Simulation summary

slab model of the orthorhombic Pca21 ZrO2 (001) surface (free-standing, 6 cation layers), polar axis c, 1×2 cell, with 2 × (OH⁻ added on the positive face and H⁺ added on the negative face), doped with 1 Ti for Zr per 53 Å² cell, dopants in the outermost cation layer at the polarization's negative face by r2SCAN on r2SCAN+rVV10 geometries (remark: the same calculation in r2SCAN+rVV10 missed its lab check) => Ti segregation energy relative to the film centre (negative if favourable) -0.594 eV per Ti
slab model of the orthorhombic Pca21 Hf0.5Zr0.5O2 (100) surface (free-standing, 6 cation layers), polar axis c, Hf and Zr in alternate planes, 1×2 cell, bare, doped with 1 Ti for Hf per 51 Å² cell, dopants in the second cation layer at the face with the lower vacuum level before doping by LDA on r2SCAN+rVV10 geometries (remark: the same calculation in r2SCAN+rVV10 missed its lab check; the doped film is only metastable with the dopants in the middle) => Ti segregation energy relative to the film centre (negative if favourable) 0.036 eV per Ti
slab model of the orthorhombic Pca21 HfO2 (001) surface (free-standing, 6 cation layers), polar axis c, 1×2 cell, with 2 × (OH⁻ added on the positive face and H⁺ added on the negative face), doped with 1 Ti for Hf per 52 Å² cell, dopants in the outermost cation layer at the polarization's positive face by LDA on r2SCAN+rVV10 geometries (remark: the same calculation in r2SCAN+rVV10 missed its lab check) => Ti segregation energy relative to the film centre (negative if favourable) -0.972 eV per Ti